Compound  Symmetry  Case  Theory  Remark  Result
HfCoPt$_2$  P4/mmm, No. 123  gold replacing platinum, 25% Au  PBEsol  -  density of states within about 0.4 eV of the Fermi energy 0.558 states/eV per atom; spin polarization near the Fermi level -37.34 %; cell spin magnetic moment 0.711 μ_B; largest atomic spin magnetic moment 0.428 μ_B
Zr5Ti3N8  P4/mmm  -  WC  -  density of states within about 0.4 eV of the Fermi energy 0.384 states/eV per atom
Ti$_3$S$_5$Te  P3m1, No. 156  neutral interstitial oxygen atom, 36-atom cell  PBEsol  -  density of states within about 0.4 eV of the Fermi energy 0.347 states/eV per atom
TiAl3-type Pd$_3$In  -  -  r²SCAN  -  density of states within about 0.4 eV of the Fermi energy 0.475 states/eV per atom
Au5Ag6Zn  Immm  -  PBEsol  -  density of states within about 0.4 eV of the Fermi energy 0.272 states/eV per atom; G$_{VRH}$ 31.48 GPa; VRH Young's modulus 87.88 GPa; isotropic Poisson ratio (VRH) 0.396; aggregate compressional wave velocity V$_P$ 3.587 km s⁻¹; transverse acoustic velocity v$_T$ in polycrystalline form 1.490 km s⁻¹
Ti3PtO  I4/mcm  Zr substituting for Ti (15-fold site), 16.7% Zr  LDA  -  density of states within about 0.4 eV of the Fermi energy 0.987 states/eV per atom
LaPdAuSn$_2$  P4/nmm, No. 129  neutral gold vacancy, 30-atom cell  r²SCAN  -  density of states within about 0.4 eV of the Fermi energy 0.438 states/eV per atom
Hf3TiPt6Ni6  Fmm2  -  PBEsol  doubtful: the average over energy may be far from the value at the Fermi level itself, and can even change the other way  density of states within about 0.4 eV of the Fermi energy 0.409 states/eV per atom